Simulation summary

We ran LDA on CoMg2O5Zn2 (Imm2) (remark: doubtful: it includes the strain energy of another functional's geometry) and found that its mixing energy relative to CoZn4O5 and CoMg4O5 in the Immm structure is -4.432 meV/atom.